First-principles data

We ran r2SCAN on r2SCAN+rVV10 geometries on a surface Zr atom (bonded to 7 O, and to O of the adsorbate; 1.5 Å below the adsorbate-free surface's top heavy atom) beside reacted H2O2 (split into HO2 (on Zr) and H (on O)) on clean m-ZrO2(-111) (adsorbate coverage of 0.75 per nm²) (remark: other products may be lower) and found that its Bader charge of Zr (ground state) is 2.66 e and its Bader charge of Zr (with the core hole, counting its charge) is 2.70 e.
We ran r²SCAN on the Va_{O}–N_{O} pair in monoclinic HZO (Pc, monoclinic) (polar orthorhombic phase, Hf and Zr in alternate (001) planes, charge +1, on the O site with 2 Hf at 2.04 to 2.13 Å and 1 Zr at 2.17 Å and the O site with 2 Hf at 2.13 to 2.25 Å and 2 Zr at 2.13 to 2.26 Å, atom: Zr with 5 O at 2.06 to 2.17 Å and 1 N at 2.13 Å, 2.1 Å from the defect) and found that its Bader charge of Zr (ground state) is 2.58 e and its change in the Bader charge of Zr (from the perfect crystal) is -0.09 e.